{"compound": "NiSbP", "space_group": "P21/c", "method": "r2SCAN", "DOS at the Fermi level (SOC included) [per eV per atom]": 0.37}
{"compound": "Mg₄RhPtIn₂", "space_group": "No. 187", "method": "r2SCAN", "DOS at the Fermi level (SOC included) [per eV per atom]": 0.48}
{"compound": "Ba2Y3Te6", "space_group": "C2/m", "method": "r2SCAN+rVV10", "DOS at the Fermi level (SOC included) [per eV per atom]": 0.30}
{"compound": "Mg2Au4ZnSn", "space_group": "R-3m", "method": "r2SCAN", "DOS at the Fermi level (SOC included) [per eV per atom]": 0.25}